Computed values

At the SCAN+rVV10 level, Ba2Ca2BiTe2Br (I4/mmm) (remark: doubtful) shows a CBM effective mass of 0.35 m_e.

At the r2SCAN-L level, hexagonal HfAgIn (P6_3/mmc) (at the lattice parameters of HfPdIn) shows an electronic density of states near the Fermi level (within about 0.2 eV) of 0.640 states/eV per atom.

According to mTASK, PbZrO3 (Ima2) has a computed band gap of 3.6 eV.

At the DFT-PBEsol level, orthorhombic PdAg5 (Cmmm) shows a cell volume per atom of 16 Å3/atom.

At the r2SCAN+SOC level, orthorhombic CaZnAl (Imma) shows a computed band gap of 0.0 eV.

At the mBEEF level, monoclinic CsSiH2 (C2) (remark: doubtful) shows a direction-averaged hole mass m_h (harmonic mean) of 5.085 m_e.

At the PET-OMAD-S (machine-learned potential) level, orthorhombic ordered Sn0.25Ge0.25Si0.5O2 (Immm) shows a G_Hill of 139.0 GPa, a Hill-averaged Young's modulus of 350.7 GPa, a Poisson's ratio (Hill) of 0.261, a longitudinal acoustic velocity (polycrystalline average) of 8.771 km s⁻¹, a transverse wave speed c_T in a polycrystalline solid of 4.987 km s⁻¹ and a θ_D from the mean sound velocity of 785.0 K.

According to DFT-r2SCAN, Zr3V2Zn (P4/mmm) (remark: not the ground state; doubtful) has a lowest zone-centre optic mode frequency (negative when imaginary) of 81.26 cm⁻¹.

At the rVV10 level, hexagonal ordered GaTe0.5S0.5 (P6_3mc) shows a ΔH_f of -0.5 eV atom⁻¹.

At the DFT-r2SCAN level, BaCd2O3 (Immm) (remark: doubtful) shows an average electronic part of the relative permittivity of 4.843 and a mean long-wavelength refractive index of 2.201.

At the AM05 level, tetragonal HfNbO4 (I-4m2) (8 GPa) shows an electronic density of states near the Fermi level (within about 0.2 eV) of 0.698 states/eV per atom.

According to rVV10, orthorhombic ordered In0.2Ga0.2Al0.6Sb (Imm2) has a CBM effective mass of 0.04 m_e.

At the DFT-r2SCAN level, Rb2CuAuC4 (Pmmm) (remark: without LO-TO splitting) shows a highest phonon wavenumber at q = 0 (without LO–TO splitting) of 2037 cm⁻¹.

According to r2SCAN+D3(BJ), B2Se2ClF (Amm2) has a cell volume per atom of 23 Å3/atom.

At the PET-OMAD-S (machine-learned potential) level, monoclinic CdZn2SSe2 (Cm) (uniaxial [100] strain of +1%) shows an E_strained − E_unstrained of 0.625 meV per atom and a uniaxial tensile stress (negative in compression) of 0.846 GPa.

According to LAK, orthorhombic CdAsP (I2_12_12_1) (remark: doubtful: it includes the strain energy of another functional's geometry) has a ΔH_f of -0.1 eV atom⁻¹.

According to PET-OMAD-S (machine-learned potential), Ta2RuRh (Fm-3m) (remark: doubtful: the cell is unstable against strain in DFT) has an elastic stiffness constant C11 of 176.3 GPa, an elastic stiffness constant C12 of 289.7 GPa and an elastic stiffness constant C44 of 62.41 GPa.

At the CHGNet 0.3.0 (machine-learned potential) level, monoclinic Sr6AsN (C2/m) (uniaxial [100] strain of -2%) (remark: without LO-TO splitting) shows a highest phonon wavenumber at q = 0 (without LO–TO splitting) of 182 cm⁻¹.

At the vdW-DF3-opt2 level, monoclinic ordered Na0.5Cs0.5LaTe2 (P2/m) shows a ΔH_f of -1.4 eV atom⁻¹.

At the HSE06+D3(BJ) level, monoclinic indium(II) selenide (C2/m) shows a computed band gap of 1.3 eV. In experiments on InSe (phase not stated), the band gap is 1.26 eV (direct).

At the SevenNet-l3i5+D3(BJ) (machine-learned potential) level, SrSiSO6 (P312) shows a cell volume per atom of 11 Å3/atom.

At the SCAN level, Mg2TiAl (F222) (remark: doubtful: the run may have ended in a false, metastable or unconverged electronic or spin state) shows an electronic density of states near the Fermi level (within about 0.4 eV) of 1.121 states/eV per atom and a largest atomic spin magnetic moment of 0.000 μB.

According to r2SCAN+SOC, B2 RuAl (Pm-3m) (+1.5% biaxial strain in the (110) plane, other dimensions held) has an electronic density of states near the Fermi level (within about 0.2 eV) of 0.781 states/eV per atom and a mean magnitude of the group velocity on the Fermi surface of 5.550 10⁵ m/s.

At the DFT-HSE06 level, rhombohedral BaSrAsI (R3m) shows a cell volume per atom of 39 Å3/atom.